DFT results

Al₈Cu₂AgNi₃ (space group Pm) / r2SCAN (remark: doubtful: it includes the strain energy of another functional's geometry) / ΔH_mix relative to Ag₂CuAl₄ (R3m) and Ni₂CuAl₄ (R3m): 18.70 meV/atom